Simulation summary

crystal  symmetry  case  theory  remark  result
amorphous oxide of Ga and Zn in the atomic ratio 5:1  -  O atom (bonded to 3 Ga; 3.53 Å from the defect) at interstitial H (charge +1; as a hydroxyl; nearest metals Ga at 2.4 Å, Ga at 2.5 Å, Ga at 2.7 Å, Ga at 3.1 Å and Ga at 3.4 Å)  LAK on r²SCAN geometries  such values missed their lab check; a learned potential made the glass; includes a lasting rearrangement of the glass  quadrupole coupling C_Q of ¹⁷O 6.21 MHz
2H-MoTe2 (P63/mmc) with I on 2.08% of the Te sites (5.4×10²⁰ cm⁻³)  -  bulk layered crystal, periodic array of neutral dopants, at the undoped r2SCAN+rVV10 lattice, no spin-orbit coupling  TASK on r²SCAN+rVV10 geometries  the same calculation in HSE06 missed its lab check  optical effective mass along c (undoped host with as many electrons in rigid bands) 1.23 m_e; optical effective mass perpendicular to c (undoped host with as many electrons in rigid bands) 0.603 m_e
OH-terminated α-cristobalite SiO₂(101) with 4.9 single Si-OH groups per nm²  -  band of the O-C stretch of CH3 bonded to O (2 modes per cell) at the reacting site after the step O-H* + SiPh(OMe)3 → O-SiPh(OMe)2* + MeOH, lateral cell size 1.6 nm²  r²SCAN+rVV10  not checked against measurements; the product may have lower forms  infrared intensity (per cell, field normal to the surface) 88 km/mol
Ag (metallic silver)  Fm3̄m  C interstitial at the (111) coherent twin boundary  RPBE on rescaled r²SCAN geometries (VASP)  not checked against measurements  segregation energy (on the lowest site in the fault, negative if bound) -0.070 eV
SiMe3Cl adsorbed on hydroxylated tetragonal SrTiO3(001), SrO-ended, with 3.3 OH that bridge two Sr and 3.3 lattice OH per nm²  -  coverage 0.83 per nm², reacted: split into SiC3H9 (on O) and Cl (on Sr), 1 Si-Cl bond opened  HSE06-D3//r²SCAN+rVV10  not checked against measurements; the real surface's reconstruction is left out; the surface is metastable, as it has a lower form; other products may be lower  reactive adsorption energy from the gas (negative if exothermic) -2.62 eV
glassy Ga₂O₃  -  H atom (of a hydroxyl; nearest O at 0.978 and 1.98 Å; its O has Ga at 1.83 Å (which has 4 O), Ga at 2.03 Å (6 O)) at interstitial H (charge -1; as a hydroxyl; nearest metals Ga at 2.3 Å, Ga at 2.5 Å, Ga at 2.7 Å, Ga at 2.8 Å and Ga at 3.0 Å)  HSE06 on r²SCAN geometries  such values missed their lab check, which had only other elements; a learned potential made the glass; metals trap two of the electrons; includes a lasting rearrangement of the glass  quadrupole coupling C_Q of ²H 0.252 MHz; field-gradient asymmetry η 0.12
aqueous cleavage of the Si-O bond of Si(OH)2-O in the ring Si(OH)2O(SiH2O) (a cluster model of strained SiO2) by HO2⁻ (keeping its O-O bond)  -  plus 3 explicit H2O, etchant conc. 1 M, proceeding associatively  r²SCAN-D4/SMD//B3LYP-D4  this method missed its lab check; the change with temperature is unreliable; another of the molecules may react from a side branch more easily  log10 of the Eyring rate per bond in s⁻¹ (80 °C, 1 mol/L of etchant) 8.2
M-phase (P21/c) ZrO₂ (010) film with 6 layers of metal ions and vacuum on both sides  -  2 H₂O adsorbed on each surface per 27 Å² cell  r²SCAN+rVV10  the same calculation in HSE06 missed its lab check; sensitive to the arrangement of H; the k-mesh can miss a band edge  ionisation energy (from the bulk band edge, mean of both faces) 6.07 eV
aqueous [GeF₂(OH)₄]²⁻/[GeOF₂]²⁻ couple (2 H⁺ and 2 e⁻ consumed, 3 H₂O released)  -  -  ωB97M-V/SMD//B3LYP-D4 with no outer waters  this method missed its lab check; the method's mean absolute error on like measurements is 0.49 V  standard reduction potential vs SHE -0.43 V
ferroelectric orthorhombic hafnium(IV) oxide  -  nearest-neighbor N_O–N_O pair, charge -1, spin 1/2, on the O site with 3 Hf at a mean 2.10 Å and the O site with 4 Hf at a mean 2.18 Å, about C1 symmetry, nucleus: N with 4 Hf at 2.08 to 2.17 Å, part of the defect, 2.77 Å from the atom with the most spin  HSE  this charge is never the stable one; the electron may be partly the host's own  isotropic ¹⁴N hyperfine coupling a 8.64 MHz; axial ¹⁴N hyperfine coupling b (A∥ = a + 2b) 3.42 MHz; quadrupole coupling eQVzz/h of ¹⁴N 1.19 MHz; field-gradient asymmetry η 0.30; net spin on the atom (in its Voronoi cell) 0.064 electrons; net s spin on the atom (in its PAW sphere) 0.004 electrons
interstitial H near the Al₂O₃/In-terminated InAs(001) interface  -  2.0 Å into the InAs from interface 2, the lower cation-terminated (001) face of InAs against Al2O3, bonded to 1 As at charge +1, bonded to 1 In at charge -1  HSE  one site in one model; one charge is only metastable; includes a wider rearrangement of the stack; not converged with the cell's size; this method missed its lab check; includes rebonding  mass-weighted displacement ΔQ between the charge states (+1/-1) 17.4 amu^½ Å
bare (110) face of NiAl  -  Cl atom (bonded to W, and to Al of the surface; Cl-W 2.47 Å, Cl-surface Al 2.34 Å; one of 2 alike) of intact adsorbed WCl6, adsorbed at an areal density of 1.08/nm²  PBEsol ΔSCF on r²SCAN+rVV10 geometries  not checked against measurements; partly dissociated, with a bond stretched by over 18%; may be in another magnetic state; at best metastable, as a reacted form is lower  core-level Cl 2p3/2 binding-energy shift (relative to Cl bonded to W in gaseous WCl6, after adding the adsorbate-free surface's work function) -2.06 eV
rutile titanium(IV) oxide  P4₂/mnm  point defect Ag_Ti, charge 0, spin 1/2, about D2h symmetry, nucleus: O with 2 Ti at 1.89 to 1.90 Å and 1 Ag at 2.09 Å, 2.09 Å from the atom with the most spin, mean of 2 alike  HSE  this charge is never the stable one  net p spin on the atom (in its PAW sphere) 0.145 electrons
inverse spinel dizinc stannate  P4₁22  point defect Moᵢ  DD-RSH-CAM  a lower state may be missing; the guest may have taken a host atom's site; less sure for a partly filled d or f shell; a charge may not be stable; the host's gap may be too wide; this method missed its lab check  transition level above valence band (+5/+4) 1.74 eV; transition level below conduction band (+5/+4) 3.04 eV
4H-carborundum  P6₃mc  pair made of vanadium substituting for Si and a vacant Si site, at the h site of Si and the k site of Si, spin moment 1 μB in charge state -2 and 0 μB in charge state -3  r²SCAN + one-dimensional multiphonon theory with HSE06 coupling  the spin is unsure; may be a broken-symmetry spin state; such values missed their lab check badly, and real capture can be far faster  direct multiphonon capture cross-section at 300 K (electron capture at charge -2) 4.7e-20 cm²
gas-phase dissociative ionization e⁻ + Co(CO)2(NO)(PMe3) → Co(CO)(NO)(PMe3)⁺ + CO + 2 e⁻  -  -  r²SCAN-D4//ωB97X-D3(BJ)  not checked against measurements  thermochemical threshold energy at 0 K 8.91 eV
GeSe₂ with an amorphous structure  -  one triplet O2 molecule  transition-state theory on r²SCAN+rVV10  not checked against measurements; a learned potential made the glass; the search can miss sites where the gas takes an electron or reacts; uncertain by an order of magnitude or more; a real film may be far more permeable; in some cells the top is approximate, as no saddle converged  log10 of the permeability in mol/(m s Pa) (dilute gas, 25 °C, median over 5 cells) -22.0; log10 of the permeability in mol/(m s Pa) (dilute gas, 200 °C, median over 5 cells) -19.2; log10 of the permeability in mol/(m s Pa) (dilute gas, 400 °C, median over 5 cells) -17.8
the aqueous cleavage of the In-O bond of In(OH)2(H2O)-OSn(OH)3 (a cluster model of an oxide of In, Ga, Zn or Sn, such as IGZO or ITO) by F⁻  -  3 further explicit waters, etchant at 1 mol/L, a path on which the metal first binds the new group  ωB97M-V/SMD//B3LYP-D4  this method missed its lab check; the metal has fewer neighbors than in many solids, so may react far more easily than its film; the metal may hold too few waters; ωB97M-V's barriers on metals are below measured ones; forms with a further bridge, which can be much lower, were left out  Gibbs energy barrier at 25 °C (largest rise from the reactants or any minimum reached first) 41.8 kJ/mol; log10 of the Eyring rate per bond in s⁻¹ (25 °C, 1 mol/L of etchant) 5.5
amorphous oxide of In and Zn in the atomic ratio 5:1  -  O atom (bonded to 2 In and 1 Zn; to 3 In and 1 Zn without the defect; 3.16 Å from the defect) at interstitial H (charge -1; as H on metal; nearest metals In at 1.8 Å, Zn at 1.9 Å, In at 2.8 Å, Zn at 2.9 Å and In at 2.9 Å)  r²SCAN  not checked against measurements; a learned potential made the glass; usually not the lowest form at this charge; without the cell's charged background, about 0.2 eV higher per unit of positive charge; with the core hole its sign may differ  initial-state O 1s binding-energy shift (relative to its element's mean in the defect-free film) -0.08 eV; initial-state O 1s binding-energy shift (relative to the same atom without the defect) -0.05 eV
the reaction Si2Cl6* → 2 SiCl3* on Co/Si-terminated CoSi(100) precovered with 2.6 CH2CHCH2 per nm²  -  1.17 nm² cell  rev-vdW-DF2  this method missed its lab check on clean surfaces' barriers  energy of the transition state relative to the gas-phase reactant -0.08 eV; energy of the transition state less that on the clean surface, both relative to the gas 1.42 eV
reaction Ni(iPr-amd)2(g) + 6 SiH2I2(g) → NiSi2(s) + 2 CH3CH(CH3)NC(CH3)NC(CH3)CH3(g) + 4 SiHI3(g) + 5 H2(g)  -  iPr-amd: N,N'-diisopropylacetamidinate  RPBE//rev-vdW-DF2  this method missed its lab check, putting depositions too far uphill  electronic reaction energy -0.74 eV; reaction free energy with each gas at 1 bar (200 °C) -3.56 eV; reaction free energy with each gas at 1 bar (300 °C) -4.05 eV; reaction free energy with each gas at 1 bar (400 °C) -4.56 eV
N₂H₄(a) → NH₂NH(a) + H(a) on the Mo(110) surface with a preadsorbed iodine density of 6.2 atoms/nm²  -  simulation cell of 1.12 nm² in the surface plane  r²SCAN+rVV10//rev-vdW-DF2  the same calculation in rev-vdW-DF2 missed its lab check on clean surfaces' barriers  activation barrier from the adsorbed reactant 0.81 eV; reverse activation barrier from the separately adsorbed products 1.86 eV; energy of the transition state less that on the clean surface, both relative to the gas 0.87 eV
amorphous oxide of In and Ga in the atomic ratio 1:5  -  O atom (bonded to 3 Ga; 2.75 Å from the defect) at an O vacancy (charge 0; the missing O was bonded to 3 Ga; nearest metals Ga at 1.5 Å, Ga at 1.8 Å, Ga at 2.4 Å, Ga at 2.9 Å and In at 3.6 Å)  LAK on r²SCAN geometries  such values missed their lab check; a learned potential made the glass  quadrupole coupling C_Q of ¹⁷O 4.83 MHz
am-Ta₂O₅ with a surface OH concentration of 4.7 per nm²  -  Cl atom (in AlCl2; bonded to Al) of the adsorbed product of the step O-H* + AlCl3 → O-AlCl2* + HCl, adsorbed at an areal density of 0.79/nm²  HSE06 ΔSCF on r²SCAN+rVV10 geometries  its lab check passed, but had no case like this; one small patch, and a learned potential made the glass; the surface is metastable, as it has a lower form; the product may have lower forms  core-level Cl 2p3/2 binding energy (from the vacuum level of the adsorbate-free surface, calibrated to one measured line) 202.93 eV
ZrSiO4  I41/amd  F on O's site, net spin 0 μB at charge +1 and 1 μB at charge 0  DD-r²SCAN  one charge is never the lowest (negative U)  mass-weighted displacement ΔQ between the charge states (+1/0) 1.77 amu^½ Å; largest displacement of an atom between the charge states (+1/0) 0.23 Å
bixbyite diindium trioxide  -  nearest-neighbor C_O–Ga_In pair, charge +3, spin 1/2, on the In site with 6 O at a mean 2.19 Å, about C1 symmetry, nucleus: C with 2 O at 1.27 Å and 1 Ga at 1.91 Å, part of the defect, 4.35 Å from the atom with the most spin  PBEsol on HSE06 geometries  probably depends on the cell's size  isotropic ¹³C hyperfine coupling a 10.7 MHz; axial ¹³C hyperfine coupling b (A∥ = a + 2b) 1.81 MHz; net spin on the atom (in its Voronoi cell) 0.017 electrons
(B + Ta)-doped rutile TiO₂ (16-f.u. cell, Ti sites substituted with 1 B and 1 Ta)  -  minimum-energy configuration among those examined, no residual stress, sp. gr. P1, rutile parent-cell axes (a ≤ b)  r²SCAN+rVV10  not checked against measurements; the rutile cell can't hold a distortion that may lower it; undoped rutile TiO2 comes out much too soft; includes local shifts around the defects  mean polar displacement of Ti along a 0.007 Å; mean polar displacement of Ti along b 0.022 Å; mean polar displacement of Ti along c 0.014 Å
vapor-phase conversion of NbH₂Cl₃ and SiH₄ into NbH₃Cl₂ and SiH₃Cl by exchange of ligands  -  -  PBE0-D3(BJ)//ωB97X-D3(BJ)  not checked against measurements; a lower saddle may exist  activation enthalpy at 298 K (from separated reactants, singlet path) 65.6 kJ/mol
AlN(101̄0) fully covered with Al-NH₂ and N-H groups (one NH₂ per top Al, one H per top N)  -  surface N atom (bonded to 2 H and Al, and to Si of the adsorbate; 0.1 Å above the adsorbate-free surface's top heavy atom) beside the adsorbed product of the step N-H* + SiCl4 → N-SiCl3* + HCl, adsorbed at an areal density of 1.08/nm²  r²SCAN+rVV10  the product may have lower forms  bond length N-H 1.02 Å; bond length N-Al 1.93 Å; bond length N-Si (to the adsorbate) 1.98 Å
amorphous oxide of In and Ga in the atomic ratio 3:1  -  Ga atom (bonded to 5 O at 1.86 to 2.04 Å), melt-quench model no. 5, without defects  HSE06 on r²SCAN geometries  such values missed their lab check; a learned potential made the glass  quadrupole coupling C_Q of ⁷¹Ga 8.1 MHz
otherwise H-terminated InN(0001)  -  reaction H2(g) + Cl* → H* + HCl(g) (exchange with a surface group; the molecule's H atom bonds to the surface group's Cl atom, and the rest of the molecule stays on the surface) at a surface In atom, H on 3 of every 4 surface atoms, including a neighbouring In, 1.30 nm² slab cell  rev-vdW-DF2//r²SCAN+rVV10  not checked against measurements  adsorption energy before reaction (negative if bound) -0.15 eV; reaction energy (from the separated reactants to the separated products) 1.29 eV
HI(ads) on Ir(111) with an initial acetylacetonate coverage of 3.1 per nm²  -  1.61 nm² cell, acac: acetylacetonate  rev-vdW-DF2  this method missed its lab check on clean surfaces; an adsorbed state may be short-lived; the layer has a lower arrangement that the search missed; the search may have missed a lower arrangement of the layer; the clean surface was searched harder than the layer; the clean surface's cell may differ in width; it binds differently on the clean surface  change in adsorption energy from the clean surface (positive if weaker) 0.47 eV